When hexagonal TiCu3Au2 in P-62m is calculated with r2SCAN, the ρ is 12.14 g/cm3, the energy above the convex hull of competing phases is 109 meV/atom, the E_coh is 4.00 eV atom⁻¹ and the electronic DOS g(E_F) is 0.79 per eV per atom.